formula	symmetry	case	functional	remark	result	experiment
NbGe	P213	(001) surface, 7.6 Å film	GGA-PBEsol	-	N(E) within ~0.2 eV of EF 0.608 states/eV per atom	-
InGaNAs(11-20)	R3m	slab thickness = 3.7 Å	GGA-PBEsol	-	E_vac − E_VBM 5.3 eV	-
Ga2AsSb	P21	-	r2SCAN meta-GGA	-	volume 21 Å^3/atom	-
CoNi3Cu2	-	(0001)-cut slab, roughly 12 Å in thickness, outermost Ni sites occupied by Ru	HSE06 hybrid DFT	doubtful: the run may have ended in a false, metastable or unconverged electronic or spin state	net magnetization 0.6 Bohr magnetons per atom	-
La3RhPt2In3(10-10)	P-62m	slab thickness = 6.6 Å	HSE06 hybrid DFT	-	N(E) within ~0.2 eV of EF 0.507 states/eV per atom	-
α-Ti	P63/mmc	-	r2SCAN meta-GGA	-	length of lattice vector a 2.933 Å; cell length c 4.649 Å	a = 2.95, c = 4.65 Å (α (hcp))
beta′-Mg9Si5	-	substitutional Al on the Mg site (11-fold site), 1 out of 18	r2SCAN+SOC	doubtful: it includes the strain energy of another functional's geometry	energy of substitution 1.0 eV	-
In3Ga5P8	Fmm2	substitutional Ge on the Ga site (site 1 of 4), 1 out of 10	GGA-PBEsol	-	energy of substitution 1.5 eV	-
CdHg4SSe4	Imm2	-	HSE06 hybrid DFT	-	calculated highest occupied to lowest unoccupied eigenvalue gap 0.190 eV	-
MgCe6Sn	P4/mmm	-	PBEsol+SOC	-	max. atomic spin moment ms 0.684 μB; largest absolute orbital contribution to an atom's magnetic moment 0.290 μB	-
Ni3Ge	P63/mmc	neutral Ni vacancy, 24-atom simulation cell	r2SCAN+rVV10	-	N(E) within ~0.4 eV of EF 0.802 states/eV per atom	-
Ba2Au	P-3m1	Ni substituting for Au, 1 in 9	HSE06 hybrid DFT	-	N(E) within ~0.4 eV of EF 0.706 states/eV per atom	-
AuCu3-type YbTl3(111)	-	slab thickness = 10.9 Å	MVS	-	WF 3.7 eV	-
Sr2Zn3As2O2(100)	I4/mmm	slab thickness = 4.1 Å	HSE06 hybrid DFT	-	calculated energy band gap 1.2 eV	-
Mg2Cd3S3Se2	Imm2	(100) surface, 8.3 Å film	HSE06 hybrid DFT	-	surface energy 0.4 J m⁻²	-
Au4AgCu2Sn5	P3m1	neutral Cu vacancy (next to 3 Ag, 2 Au and 3 Sn), 36-atom cell, from the pure elements	HSE06 hybrid DFT	doubtful: it includes the strain energy of another functional's geometry	formation energy 0.3 eV	-
HfVGe(100)	P4/nmm	slab thickness = 3.7 Å	r2SCAN+SOC	-	WF 3.9 eV	-
CuZn2Al(100)	I4/mmm	slab thickness = 7.5 Å	r2SCAN meta-GGA	-	surface energy 1.2 J m⁻²	-
beta-gallium mononitride	-	substitutional Cd on the Ga site, 1 out of 16	DFT-LDA	doubtful: it includes the strain energy of another functional's geometry	energy of substitution 3.7 eV	-
La4As2TeS	Imma	-	AM05	-	N(E) within ~0.4 eV of EF 0.442 states/eV per atom	-
V3C(100)	Pmmn	slab thickness = 4.1 Å	r2SCAN meta-GGA	-	mean NN distance 2.015 Å; film thickness t from the outermost nuclear positions 2.792 Å; smallest interatomic separation 1.970 Å	-
CaSn2Bi2(10-11)	R-3m	slab thickness = 11.6 Å	SOGGA	-	WF 4.2 eV	-
Y6Ge2As3Se	P-1	neutral antisite Se on the Ge sublattice, 36-atom simulation cell	GGA-PBEsol	-	N(E) within ~0.4 eV of EF 0.288 states/eV per atom	-
V4ZnAlC2(11-20)	P-6m2	slab thickness = 5.8 Å	DFT-LDA	-	WF 3.5 eV	-
Cr2Mn(10-10)	P-3m1	slab thickness = 10.2 Å	r2SCAN meta-GGA	-	WF 4.3 eV	-
Ir2PdGa3	P4/mmm	-	MACE-MPA-0 (machine-learned potential)	-	formation energy from the elements -0.5 eV atom⁻¹	-
InGaS2	P21/m	-	HSE06 hybrid DFT	-	length of lattice vector a 6.930 Å; unit-cell edge length b 3.720 Å; cell length c 9.585 Å; D_calc 3.544 g/cm^3; mean NN distance 2.373 Å; conventional unit cell angle β 109.4 degrees	-
Pt2PdB(110)	Cmcm	slab thickness = 9.7 Å	mBEEF	-	WF 5.5 eV	-
Pd2GeSi(110)	P4mm	slab thickness = 14.5 Å	r2SCAN meta-GGA	-	surface energy 0.7 J m⁻²	-
Tl2PtCl4Br2(101)	I4/mmm	slab thickness = 11.4 Å	HSE06 hybrid DFT	-	surface energy 0.0 J m⁻²	-
SnGe6Si	I-4	-	GGA-PBEsol	-	formation energy from the elements 0.0 eV atom⁻¹	-
BaHAt(100)	P4/nmm	slab thickness = 9.4 Å	HSE06 hybrid DFT	-	electron affinity (EA) 1.4 eV	-